Computed values

the RPA on the volume (on r2SCAN's orbitals) gives Hg7In [Fm-3m, #225] a V_RPA of 26.46 Å³ per atom.